Calculated properties

La2NdGa3Al2O12 in I41/acd
functional: r²SCAN
shear modulus: 89 GPa
Young's modulus: 227 GPa

BeIrSbTe2 in #29
functional: r²SCAN+rVV10
formation energy: -0.4 eV per atom

nickel beryllium germanide (Ni17BeGe6) in #129
functional: r²SCAN
volume: 11 Å³ per atom

SrCdSn2O6 in P-1
functional: HSE
calculated band gap: 3.5 eV

iron ruthenium silicide (FeRu3Si4) in #166, (10-14) slab, no spin
functional: r²SCAN
work function: 4.7 eV

BaTeF6 in #8
functional: r²SCAN
shear modulus: 16 GPa
Young's modulus: 42 GPa

Ca2(O2)Cl2 in C2/m
functional: BSE on r²SCAN
linear dichroism of the O K edge: 16.39 Mb
depth of the O K edge's first peak under the conduction band by the Bethe-Salpeter equation: 5.2 eV

potassium gallium telluride (KGaTe2) in #140
functional: r²SCAN+rVV10
formation energy: -0.8 eV per atom

SrAg2Sn2 in I4/mmm, (112) surface
functional: r²SCAN
surface energy: 0.7 J/m²

Ba2MgH2O2 in #139, wavelength: 248, thickness: 2000, diameter: 50, bias: 3, gap: HSE06, bands: semilocal
functional: HSE06, with r²SCAN's spin-orbit correction
calculated band gap in the photodiode: 4.32 eV

SrNiH3 in P63/mmc, (10-13) surface, no spin
functional: r²SCAN
surface energy: 0.8 J/m²

barium strontium oxide (BaSr5O6) in #12
functional: HSE
calculated band gap: 4.4 eV